First-principles data

* Sn4CuAg11 (Pm): SevenNet-0 (machine-learned potential) (remark: without LO-TO splitting) top zone-centre optical mode 140 1/cm
* HgPd3C (Pm-3m): MACE-MPA-0 (machine-learned potential) (remark: without LO-TO splitting) top zone-centre optical mode 139 1/cm